Simulation summary

- orthorhombic MgRuAl (space group Pmmm): r2SCAN+SOC calculated band gap 0.0 eV
- monoclinic Zn3PdAg (space group C2/c), P = 7.5 GPa: HSE06 calculated band gap 0.0 eV
- monoclinic MnGa2S2O2 (space group C2): M05-2X (remark: not the ground state) calculated band gap 5.4 eV
- cubic HgNi (space group Pm-3m): HSE06 calculated band gap 0.0 eV
- orthorhombic ordered Cd0.5Hg0.25Zn0.25Te (space group Pmm2): B1WC calculated band gap 1.2 eV
- monoclinic ordered AgGaS1.5Te0.5 (space group C2): HSE06 calculated band gap 1.9 eV
- orthorhombic BaSrMgTe3 (space group Cmcm), at the lattice parameters of BaCaMgTe3: HSE06 calculated band gap 2.2 eV
- 10H-ZnS (space group P63mc), -0.8% biaxial strain in the (0001) plane: HSE06 calculated band gap 3.4 eV; vs measured: unstrained ZnS (sphalerite, F-43m): band gap = 3.6 eV
- monoclinic Li2MgSnSe4 (space group P2/m): WC calculated band gap 0.0 eV; vs measured: Li2MgSnSe4 (orthorhombic): band gap = 2.62 eV
- OsGa3 (space group P42/mnm), -1.2% biaxial strain in the (001) plane: SCAN+rVV10 calculated band gap 0.9 eV
- tetragonal BaMoO4 (space group I4_1/a), at the lattice parameters of PbMoO4: r2SCAN calculated band gap 4.5 eV; vs measured: unstrained BaMoO4 (scheelite, I41/a): optical gap = 4.3 eV (powder, solid-state synthesis at 900 C, crystallite size 154 nm, UV-Vis absorption)
- orthorhombic CuYS2 (space group Pnma): HSE06 calculated band gap 1.9 eV